Simulation summary

Crystal  Space group  Functional  Result
RbLu(NH2)4  C2/c  r²SCAN  4p orbital population per Rb atom (occupied states) 6.0; DOS-weighted average of E − E_VBM over occupied Rb 4p states -10.09 eV; 5d orbital population per Lu atom (occupied states) 1.2; DOS-weighted average of E − E_VBM over occupied Lu 5d states -2.40 eV; 4f orbital population per Lu atom (occupied states) 14; DOS-weighted average of E − E_VBM over occupied Lu 4f states -2.07 eV
Mg2Ag3Ga  Cmmm  r²SCAN  shortest Mg–Ag bond length 2.81 Å; shortest Ag–Ga bond length 2.83 Å
Y3ReO8  P21/c  HSE06  calculated E_g^dir 3.08 eV; bandgap calculated with spin–orbit coupling (SOC) 2.96 eV; calculated direct band gap with SOC 2.96 eV
RuBi4Br2  C2/m  r²SCAN+rVV10  energy above the convex hull 0.0 meV per atom; E_coh 3.16 eV/atom; density 8.28 g/cc; SOC-corrected formation energy -0.286 eV/atom